RbPtO6I (P-31c); r²SCAN; volume: 16.6 Å^3/atom
Pb2Zn3SeTe4 (I4mm); HSE; DOS near E_F (about ±0.2 eV): 0.203 states/eV per atom
SiI3At (Pmn2_1), at 2 GPa; rev-vdW-DF2; hole eff. mass (directional harmonic avg.): 0.742 mₑ
CaBiO3 (R-3); GGA-PBEsol; threshold energy for strong absorption (10 per micrometer): 1.216 eV; optical reflectivity at a wavelength of 589 nm: 12.08 %; refractive index n (λ = 589 nm): 1.979; k (589 nm): 0.359; refractive index n (λ = 193 nm): 1.738; k (193 nm): 1.503